First-principles data

| formula | symmetry | case | functional | volume [Å^3/atom] |
|---|---|---|---|---|
| ZrIn2 | Fddd | - | OFR2 | 23 |
| Zn2GaPN4 | I-4 | +1% biaxial strain in the (001) plane | r2SCAN+D4 | 11 |